DFT results

rutile (titanium dioxide), molybdenum-on-titanium substitution (Mo_Ti), total spin moment of 0 μB in the +2 charge state and 1 μB in the +1 charge state
functional: HISS
remark: depends on the cell's size; such barriers missed their lab check, and real ones can be far lower
Marcus capture barrier (electron capture at charge +2): 0.06 eV

amorphous indium gallium zinc oxide with an atomic ratio of In:Ga:Zn = 4:1:1, O atom (bonded to 3 In and 1 Zn at 1.94 to 2.22 Å), defect-free, melt-quenched sample 5
functional: HSE06 on r²SCAN geometries
remark: such values missed their lab check; a learned potential made the glass; the sign means little, as η is near 1
quadrupole coupling C_Q of ¹⁷O: 1.41 MHz

adsorbed TaCl5 on fluorinated bixbyite-phase Y2O3(111) with a bridging F density of 3.1 nm⁻², 0.52 intact molecules per nm²
functional: r²SCAN+rVV10
shortest bond from adsorbate Cl to surface Y: 2.77 Å
shortest bond from adsorbate Ta to surface O: 1.91 Å
largest change in Ta-Cl bond length on adsorption: 0.295 Å

non-crystalline Ru72Al18O10, quenched from the melt
functional: PBEsol
remark: its elements have begun to separate, so it may depend on the cell's size; a learned potential made the glass
shortest distance from O to the nearest O: 2.28 Å
shortest distance from O to the nearest Al: 1.72 Å
shortest distance from O to the nearest Ru: 1.98 Å
shortest distance from Al to the nearest Al: 2.61 Å
shortest distance from Al to the nearest Ru: 2.33 Å
shortest distance from Ru to the nearest Ru: 2.34 Å

reaction Ru(acac)3* → Ru(CH3C(O)CHC(CH2)O)(acac)2* + H* on Ru(0001) precovered with 15.7 Si per nm², 1.59 nm² cell, acac: acetylacetonate
functional: RPBE//rev-vdW-DF2
remark: the search may have missed a lower arrangement of the layer; the reactant is unbound in this method, so this means little
activation barrier from the adsorbed reactant: 0.83 eV

hydroxylated rutile SnO2(110), with 4.7 terminal OH and 4.7 bridging OH per nm², reaction O-Sn(NMe2)3* + O → O-Sn(NMe2)2(NMeCH2)* + OH (hydrogen abstraction by a radical; following O-H* + Sn(NMe2)4 → O-Sn(NMe2)3* + HNMe2; the grafted Sn is bonded to one O and one OH of the surface), 1.29 nm² cell
functional: HSE06-D3(BJ)//r²SCAN+rVV10
remark: not checked against measurements; its electronic state is in doubt; sensitive to the slab's thickness; the starting surface has a lower form
reaction energy (from the separated reactants to the separated products): -2.06 eV

Mg and W co-doped wurtzite AlN (12.5% and 4.17% of cation sites, respectively), zero stress, single Al40Mg6W2N48 SQS, lowest-energy unconstrained switching path found, 48 f.u. reversed
functional: HSE06 on r²SCAN+rVV10 geometries
remark: not checked against measurements
switching barrier: 70.4 meV per formula unit

zincblende GeSi, zinc-on-silicon substitution (Zn_Si), an ordered alloy, charge 0, spin 1, about C3v symmetry, nucleus: Si with 4 Ge at 2.37 to 2.41 Å, 2.37 Å from the atom with the most spin, mean of 3 alike
functional: HSE06
remark: probably depends on the cell's size; the isotropic part lacks core polarization
isotropic ²⁹Si hyperfine coupling a: 3.22 MHz
axial ²⁹Si hyperfine coupling b (A∥ = a + 2b): -0.69 MHz

tetragonal MoSi2(110) (Mo/Si-terminated) with N in a subsurface interstitial site, 5 N* per cell, areal density 9.3 nm⁻², weakest-binding one moved to its minimum-energy site 2.15–4.3 Å under the surface, other N* staying adsorbed
functional: BEEF-vdW on rescaled rev-vdW-DF2 geometries
remark: the same calculation in rev-vdW-DF2 missed its lab check on pure metals; the layer reconstructs the surface, and other reconstructions may be lower; reference state: metastable, as a structure with another adatom moved lies lower
energy relative to N on the surface: 2.06 eV

gas-phase protolysis WH(CH3O)Cp2 + CH3OH → W(CH3O)2Cp2 + H2
functional: ωB97M-V//ωB97X-D3(BJ)
remark: this method missed its lab check on activation energies
activation enthalpy at 298 K (from separated reactants, singlet path): 207.2 kJ/mol

reaction 13 ZrSi2(s) + Zr(CH3)2Cp2(g) → 14 ZrSi(s) + 12 SiC(s) + 8 H2(g)
functional: rev-vdW-DF2
remark: this method missed its lab check, putting depositions too far uphill
electronic reaction energy: -5.67 eV
reaction free energy with each gas at 1 bar (200 °C): -10.03 eV
reaction free energy with each gas at 1 bar (300 °C): -10.61 eV
reaction free energy with each gas at 1 bar (400 °C): -11.19 eV

amorphous In-Ga oxide (In:Ga = 1:2), O atom (bonded to 3 In and 1 Ga; 3.10 Å from the defect) at an O vacancy (charge +2; the missing O was bonded to 2 Ga; nearest metals Ga at 2.2 Å, Ga at 2.7 Å, Ga at 2.9 Å, In at 3.4 Å and In at 3.5 Å)
functional: r2SCAN
remark: such values missed their lab check; a learned potential made the glass
quadrupole coupling C_Q of ¹⁷O: -1.86 MHz
field-gradient asymmetry η: 0.65

cyclo-CH2CH2CH2CH2CH2CH2_ads at the Ir(100) surface
functional: rev-vdW-DF2
remark: this method missed its lab check
adsorption energy (negative if bound): -0.73 eV
formation energy (against CH4(g) and H2(g)): 3.08 eV

fluorinated α-Al2O3(0001), with 10.2 F per nm², reaction Al(N2H4)* + N2H4(g) → Al(N2H4)2* at a top Al atom (originally bonded to 3 F and 3 O), in a rebuilt form of the surface, 1.37 nm² cell
functional: ωB97M-V//r²SCAN+rVV10
remark: not checked against measurements; a state may be metastable; the surface has many rebuilt forms, and lower ones may exist
reaction energy of the ligand's uptake: -1.55 eV

amorphous Ga-Zn mixed oxide with a molar Ga-to-Zn ratio of 1:5, O atom (bonded to 1 Ga and 2 Zn; 3.45 Å from the defect) at an O vacancy (charge +2; the missing O was bonded to 4 Zn; nearest metals Zn at 2.1 Å, Zn at 2.6 Å, Zn at 2.7 Å, Zn at 2.8 Å and Zn at 3.4 Å)
functional: r2SCAN
remark: such values missed their lab check; a learned potential made the glass
quadrupole coupling C_Q of ¹⁷O: 4.54 MHz
field-gradient asymmetry η: 0.77

amorphous Ga-Zn mixed oxide with a molar Ga-to-Zn ratio of 2:1, O atom (bonded to 2 Ga and 1 Zn at 1.86 to 1.97 Å), defect-free, melt-quenched sample 3
functional: HSE06 on r²SCAN geometries
remark: such values missed their lab check; a learned potential made the glass
quadrupole coupling C_Q of ¹⁷O: -4.87 MHz

aqueous-phase B–O bond breaking in the BF2-OSi(OH)3 borosilicate-glass cluster model by anionic HF2⁻ with NH4⁺, associative mechanism, 3 additional explicit waters, preformed etchant complex at 1 mol/L
functional: ωB97M-V/SMD//B3LYP-D4
remark: this method missed its lab check
electronic energy of the reactant complex relative to the separated reactants: -58.9 kJ/mol
electronic energy of the first intermediate relative to the separated reactants (adduct): -134.6 kJ/mol
electronic energy of the second transition state relative to the separated reactants (H transfer): -79.5 kJ/mol
electronic energy of the second intermediate relative to the separated reactants (adduct): -94.1 kJ/mol
electronic energy of the product complex relative to the separated reactants: -151.6 kJ/mol

amorphous Ga-Zn mixed oxide with a molar Ga-to-Zn ratio of 1:1, O atom (bonded to 2 Ga and 1 Zn; to 3 Ga and 1 Zn without the defect; 1.86 Å from the defect) at an O vacancy (charge +2; the missing O was bonded to 2 Ga and 1 Zn; nearest metals Ga at 1.6 Å, Ga at 2.0 Å, Zn at 2.0 Å, Zn at 3.0 Å and Zn at 3.4 Å)
functional: LAK on r²SCAN geometries
remark: such values missed their lab check; a learned potential made the glass; includes a lasting rearrangement of the glass
quadrupole coupling C_Q of ¹⁷O: 5.04 MHz

added Ag atom in a-ZrSiO4, in charge state +1, mean value across supercells
functional: r²SCAN+rVV10 on r²SCAN geometries
remark: not checked against measurements; a learned potential made the glass
barrier to migrate 10 Å from its lowest site: 1.60 eV

the third transition state in the aqueous cleavage of the Si-N bond of Si(OH)3-NHSi(OH)3 (a cluster model of silicon nitride) by H3PO4, 3 further explicit waters, etchant at 1 mol/L, associative path; at this point: Si-N breaks and H transfer
functional: ωB97M-V/SMD//B3LYP-D4
Si-N Wiberg bond order (bond to the leaving group): 0.40
intrinsic atomic orbital charge on the central Si: 1.88 e
intrinsic atomic orbital charge on the leaving N: -0.97 e

Pca2₁ Hf0.25Zr0.75O2 with 6.25% Ti on the cation sites, no applied stress, one quasirandom Zr23Hf7Ti2O64 supercell, single-domain homogeneous reversal, Pbcm-mediated, O crossing from one side of the cation planes to the other
functional: LDA
remark: the same calculation in r2SCAN+rVV10 missed its lab check; real films switch at far lower fields
intrinsic coercive field from the path's steepest slope (forward): 14.6 MV/cm
intrinsic coercive field from the path's steepest slope (backward): 14.6 MV/cm

β-gallium oxide (space group C2/m), tin-on-gallium substitution complexed with a lithium-on-gallium substitution (Sn_Ga–Li_Ga), lowest-energy configuration for each charge state
functional: DD-r²SCAN
remark: not checked against measurements
relaxation volume (charge +1, Fermi level at the valence band top): 8.7 Å³
relaxation volume (charge +1, Fermi level at the conduction band bottom): 15.9 Å³

amorphous indium gallium zinc oxide with an atomic ratio of In:Ga:Zn = 10:1:1, O atom (bonded to 4 In at 2.17 to 2.40 Å), defect-free, melt-quenched sample 7
functional: HSE06 on r²SCAN geometries
remark: such values missed their lab check; a learned potential made the glass
quadrupole coupling C_Q of ¹⁷O: 1.63 MHz

w-aluminum nitride, titanium-on-aluminum substitution complexed with a hafnium-on-aluminum substitution (Ti_Al–Hf_Al), charge 0, spin 1, about C1 symmetry, nucleus: Al with 4 N at 1.85 to 1.90 Å, 3.15 Å from the atom with the most spin
functional: PBEsol on HSE06 geometries
remark: the isotropic part lacks core polarization
isotropic ²⁷Al hyperfine coupling a: 23.3 MHz
axial ²⁷Al hyperfine coupling b (A∥ = a + 2b): 1.15 MHz